DFT results

## interstitial boron in the subsurface region of stepped Rh(211), 1.4 B nm⁻², minimum-energy site for 2.15 Å ≤ depth ≤ 4.3 Å
rev-vdW-DF2 results
B vib. freq. (fixed host, min. of 3 modes): 623 cm⁻¹
middle of the three vibrational frequencies of B (host atoms fixed): 630 cm⁻¹
B vib. freq. (fixed host, max. of 3 modes): 634 cm⁻¹

## B at a subsurface interstitial site of Al-terminated Al$_3$Ti(110), 1.4 B nm⁻², minimum-energy site for 2.15 Å ≤ depth ≤ 5 Å
rev-vdW-DF2 results
B vib. freq. (fixed host, min. of 3 modes): 472 cm⁻¹
middle of the three vibrational frequencies of B (host atoms fixed): 477 cm⁻¹
B vib. freq. (fixed host, max. of 3 modes): 484 cm⁻¹

## B_ad on CoAl(110) (mixed Al/Co termination), 1.5 B atoms per nm², energetically preferred site
rev-vdW-DF2 results
B vib. freq. (fixed host, min. of 3 modes): 377 cm⁻¹
middle of the three vibrational frequencies of B (host atoms fixed): 561 cm⁻¹
B vib. freq. (fixed host, max. of 3 modes): 604 cm⁻¹